DFT results

The reaction H2O(g) + H* → OH* + H2(g) (exchange with a surface group; the molecule's H atom bonds to the surface group's H atom, and the rest of the molecule stays on the surface) at a surface Ga atom on otherwise uncovered (10-10) surface of GaN (1.32 nm² cell) was studied in HSE06-D3(BJ)//r2SCAN+rVV10 (remark: not checked against measurements), where its energy of the separated products relative to the separated reactants equals -0.46 eV.

Within DD-RSH-CAM, a bromine-for-sulfur substitution (Br_S) in ordered GeSe0.25S0.75 in #2 (an ordered alloy, on the 2i site with 3 Ge neighbours at a mean 2.44 Å) (remark: this method missed its lab check) is found to have a most positive thermodynamically stable charge state of 1 e and a lowest stable net charge of -1 e.

Gd-doped polar orthorhombic HfO2 (Pca2₁) with Gd on 12.5% of cation sites and charge-compensating vacancies on 3.12% of O sites ((001) film at +2% biaxial strain, one quasi-random Hf28Gd4O62 cell, uniform polarization reversal with the polar and spacer layers swapping roles) was studied in DFT (LDA) (remark: the same calculation in r2SCAN+rVV10 missed its lab check; real films switch at far lower fields), where its intrinsic coercive field from max. dE/dP along the path, forward switching equals 12.4 MV/cm and its E_c (intrinsic, max. path slope, backward) equals 3.9 MV/cm.

Within DFT (r2SCAN), a freestanding (100) thin film (t = 2.93 nm) of hafnium nitride (HfN) in #225 (13 atomic layers) (remark: this method missed its lab check on elements' work functions) is found to have a work function of 2.13 eV.

an antipolar Pbca ZrO2 (001) slab in vacuum (6 cation layers) (indexed on a 10.1 × 5.3 × 5.1 Å cell, bare, doped with 1 Ti for Zr per 53 Å² cell, dopants in the second cation layer) was studied in PBEsol on r2SCAN+rVV10 geometries (remark: the same calculation in r2SCAN+rVV10 missed its lab check; includes a lasting rearrangement of the host), where its Ti segregation energy relative to the film centre (negative if favourable) equals -0.247 eV per Ti.

Within hybrid DFT (HSE06), F on O's site next to Fe on Ga's site in beta-Ga2O3 in C2/m (in its lowest form at each charge) (remark: not checked against measurements) is found to have a charge-state +1 relaxation volume, Fermi level pinned to the valence band edge of 3.2 Å³ and a relaxation volume in charge state +1 with the Fermi level at the conduction band minimum of 10.6 Å³.

The etch step CCl4(g) → CCl3 (on 2 Ti) + Cl (on 1 Ti), where the CCl3 is held only through its Cl, with no bond from its C to the surface (CCl4 breaking its C-Cl bond) on clean tetragonal SrTiO3(001) with TiO2 as the outermost layer (1.21 nm² cell) was studied in transition-state theory on HSE06-D3(BJ)//r2SCAN+rVV10 (remark: not checked against measurements; a spin crossing wasn't calculated; its electronic state is in doubt; the saddle may be that of another motion), where its lg(r/s⁻¹) per free surface site at 250 °C, starting from the gas at a pressure of 1 Torr equals -6.6, its lg(r/s⁻¹) per free surface site at 600 °C, starting from the gas at a pressure of 1 Torr equals -2.6, its log10 of the first-order rate constant in s⁻¹ for reaction of the adsorbed reactant at 25 °C equals -15.6, its log10 of the first-order rate constant in s⁻¹ for reaction of the adsorbed reactant at 250 °C equals -2.9 and its log10 of the first-order rate constant in s⁻¹ for reaction of the adsorbed reactant at 600 °C equals 3.9.

Within TASK on r2SCAN geometries, rutile GeO2 (P42/mnm) containing 1.5×10²¹ cm⁻³ substitutional Ce on Ge sites (4.17% site fraction) (periodic array of neutral dopants, at the undoped r2SCAN lattice, site symmetry mmm, no spin-orbit coupling) (remark: not checked against measurements; another form is close in energy, and other methods may prefer it) is found to have an energy shift of the top of the valence band on doping, with the cores of the host atoms lined up of 0.005 eV, a spectral weight P_Km(k) of the valence band edge state of 95 %, a cerium character of the valence band edge of 0.0 %, a doping-induced conduction band edge shift (aligned at the host cores) of 0.264 eV, a spectral weight retained by the conduction band edge of 89 % and a CBM weight on Ce of 0.2 %.

B_i at the 90° C-core Shockley partial in the basal plane of silicon carbide (SiC) in #186 (4H polytype, Burgers vector 1/3⟨1-100⟩, line along ⟨11-20⟩, glide plane (0001), core structure: glide set, with the double-period reconstruction, one defect per 12.3 Å of line) was studied in HSE06 on r2SCAN geometries (remark: not checked against measurements), where its stable q (core site, E_F − E_V = E_g/2) equals -1 e, its lowest-formation-energy charge state in the bulk crystal, E_F at midgap equals 1 e, its charge transition level ε(+1/-1) at the dislocation core, relative to the bulk VBM equals 1.35 eV, its ε(+3/+2) − E_VBM in the bulk equals 1.02 eV, its ε(+2/+1) − E_VBM in the bulk equals 1.48 eV and its ε(+1/-1) − E_VBM in the bulk equals 2.61 eV.

H_i near the a-La2O3/a-SiO2 interface (1.8 Å into the amorphous La2O3 from interface 2, bonded to 1 O at charge +1, bonded to 3 La at charge -1, Fermi level at the VBM of amorphous La2O3, against H2 molecules) was studied in hybrid DFT (HSE06) (remark: one site in one model; the H stays a proton, with its electrons on the stack's own atoms; not converged with the cell's size; not checked against measurements), where its formation energy (q = 0) equals 1.13 eV.

An O atom (bonded to 1 In and 3 Zn; 3.58 Å from the defect) at an O vacancy with one H 3.7 Å away (charge +1; as H on metal; the missing O was bonded to 3 In and 2 Zn; the metals nearest to the vacant site are Zn at 2.2 Å, In at 2.2 Å, In at 2.3 Å, In at 2.5 Å and Zn at 2.5 Å) in amorphous phase of In-Ga-Zn-O with 2:1:3 cation stoichiometry was studied in DFT (r2SCAN) (remark: such values missed their lab check; a learned potential made the glass), where its ¹⁷O quadrupolar coupling constant C_Q equals 3.07 MHz and its quadrupole asymmetry parameter η equals 0.48.

An iridium-for-zirconium substitution (Ir_Zr) in zirconium disilicide (ZrSi2) in #63 was studied in optB86b-vdW on r2SCAN geometries (remark: not checked against measurements), where its solution energy of Ir relative to bulk Ir and bulk Zr equals 2.56 eV.

Within hybrid DFT (HSE06), a regular Si atom (as a self-trapping site) near the interface of amorphous SiO2 on amorphous InGaZnO4 (model 2) (6.1 Å into the amorphous SiO2 from interface 2, at a site bonded to 4 O) (remark: one site in one model) is found to have a net spin polarization N↑ − N↓ in charge state 0 of 0.00 Bohr magnetons.

NbOI2-type monolayer NbOI2 (at -2% strain along the halogen-bridged axis with the other axis held, uniform polarization reversal at fixed lattice) was studied in DFT (PBEsol) (remark: not checked against measurements), where its polarization switching barrier equals 0.43 meV per 8-atom cell.

rhenium adatom on a free-standing trigonal-prismatic (2H) MoS2 monolayer was studied in hybrid DFT (HSE06) (remark: the same atoms are lower as another defect; such sites, shapes and spins missed their lab check), where its Re–Mo bond length to the nearest neighbor (q = -1) equals 2.19 Å and its Bader charge of the Re atom in charge state -1 equals 0.58 e.

the elementary step CpAl(CH3CH(CH2)CH3)2* → CpAl(CH3CH(CH2)CH3)* + CH3CH(CH2)CH3* over IrAl(110) with mixed Al/Ir termination was studied in harmonic transition-state theory on rev-vdW-DF2 (remark: this method missed its lab check on barriers; an adsorbate's ring lies on the surface, and has nearly left its metal), where its lg(k_fwd/s⁻¹) at 200 °C equals 8.6, its lg(k_fwd/s⁻¹) at 300 °C equals 9.4, its lg(k_fwd/s⁻¹) at 400 °C equals 10.0 and its log10 of the reverse rate constant in s⁻¹ at 300 °C, per site at unit coverages equals 5.3.